Calculated properties

Y5Ru2 in C2/c, (001) surface, 3.6 Å film
functional: DFT-PBEsol
E_vac − E_F: 2.9 eV